Calculated properties

BaSrZn2 (P4/mmm), neutral Ba interstitial, 32-atom cell, from the pure elements by MACE-MPA-0 (machine-learned potential) -> E$_{form}$ 1.65 eV